DFT results

Within PBE with spin-orbit coupling, by independent particles and with the shift to HSE06's gap, HfSn2O6 [Pnnm] (gap: HSE06, wavelength: 589, thickness: 500) is found to have a high-frequency dielectric constant in the independent-particle approximation with spin-orbit coupling of 4.03.
BiCuSCl2 [Cmcm] (gap: HSE06, wavelength: 1550, thickness: 500) was studied in PBE with spin-orbit coupling, by independent particles and with the shift to HSE06's gap, where its high-frequency dielectric constant in the independent-particle approximation with spin-orbit coupling equals 9.01.
Within PBE with spin-orbit coupling, by independent particles and with the shift to HSE06's gap, cesium monouranate (Cs2UO4) [I4/mmm] (gap: HSE06, wavelength: 589, thickness: 500) is found to have a high-frequency dielectric constant in the independent-particle approximation with spin-orbit coupling of 3.76.
demicheleite-(Cl) (bismuth sulfide chloride) (gap: HSE06, wavelength: 900, thickness: 500) was studied in PBE with spin-orbit coupling, by independent particles and with the shift to HSE06's gap, where its high-frequency dielectric constant in the independent-particle approximation with spin-orbit coupling equals 8.45.